Calculated properties

| Crystal | Functional | Remark | Silicon–silicon distance in the transition structure (bond being broken) [Å] | Bader charge on the adsorbate in the transition state (net) [e] | Zero-point energy correction to the forward activation energy [eV] |
|---|---|---|---|---|---|
| the reaction SiH3SiHSiH2* → SiH3SiH* + SiH2* on Co/Si-terminated CoSi2(110) | rev-vdW-DF2 | the saddle has no imaginary mode on a rigid slab; the barrier may be too low, as DFT didn't follow the whole path | 3.27 | 0.27 | 0.00 |